First-principles data

gaseous SiF3(Me-amd)⁻, doublet, anion of: (N,N'-dimethylacetamidinato)trifluorosilane
functional: ωB97X-D3(BJ)
remark: the ion is at best metastable
zero-point energy: 3.790 eV

gaseous MoI3, name: molybdenum triiodide
functional: ωB97X-D3(BJ)
zero-point energy: 0.056 eV

gaseous AlH3(OH2)⁺, doublet, cation of: aquatrihydridoaluminium
functional: ωB97X-D3(BJ)
zero-point energy: 1.171 eV
lowest harmonic wavenumber: 250 cm-1
highest harmonic wavenumber: 3822 cm-1

gaseous SiBr2⁻, doublet, anion of: dibromosilylene
functional: ωB97X-D3(BJ)
zero-point energy: 0.046 eV